DFT results

substitutional Sn on an In site near the amorphous HfO2/amorphous In3GaZn2O8 interface (within a-In3GaZn2O8, 4.0 Å beyond interface 2, first shell of 5 O) was studied in r2SCAN meta-GGA (remark: one site in one model; shallow levels aren't counted), where its thermodynamically stable charge state for all Fermi levels in the gap of amorphous In3GaZn2O8 equals 1 e.